Simulation summary

ωB97X-D3(BJ) gives the encounter complex for gas-phase conversion of Sc(C₂H₅)₂Br and Zn(C₂H₅)₂ into Sc(C₂H₅)₃ and Zn(C₂H₅)Br by ligand exchange (singlet) a separation of the zinc and bromine atoms between which the reaction forms a bond of 2.83 Å and a Mayer bond order of the Zn–Br bond formed in the reaction of 0.20.